First-principles data

Formula	Space group	System	Functional	Remark	Surface energy [J/m2]
Ag2AuPSe4	Pmn21	(120) surface	r2SCAN meta-GGA	perhaps lowered by a distortion	0.18
(100) antifluorite diiridium phosphide surface	-	-	DFT (PBEsol)	-	2.15
(10-1) Fe1 Li1 O6 Pr2 surface	P2₁/c, no. 14	-	r2SCAN meta-GGA	-	1.21
(100) vanadium dioxide surface	I-4m2, no. 119	-	r2SCAN meta-GGA	-	0.29
PrNdW2N6	R3	(01-12) surface	r2SCAN meta-GGA	may be polar	1.76
Co9Al7	Pm-3m	(210) surface	r2SCAN meta-GGA	-	2.60
(111) Ir1 O6 Sr3 surface	P2₁/c, no. 14	-	r2SCAN meta-GGA	-	1.09
(102) Mo1 N4 V3 surface	Fmm2, no. 42	-	r2SCAN meta-GGA	-	3.23
(201) Ge2 Hf1 Pt2 Zr1 surface	P-4m2, no. 115	-	r2SCAN meta-GGA	may be polar	2.05
(010) Al3 Ge10 P3 surface	Pmm2, no. 25	-	r2SCAN+rVV10	may be polar	1.11
(102) Bi1 Ca1 Na1 Rb2 Se1 surface	P4/nmm, no. 129	-	r2SCAN+rVV10	-	0.37
(001) Ga2 K1 Te3 Tl1 surface	C2/m, no. 12	-	r2SCAN+rVV10	-	0.31
(001) F3 Rb1 Sn1 surface	Pnma, no. 62	-	r2SCAN meta-GGA	-	0.11
TaReNiB2	Imm2	(001) surface, no spin	DFT (PBEsol)	-	3.62
(001) Se4 Sn2 Zr1 surface	C2/m, no. 12	-	r2SCAN+rVV10	-	0.14
Fe3Ni	R-3m	(02-21) surface	r2SCAN meta-GGA	-	2.38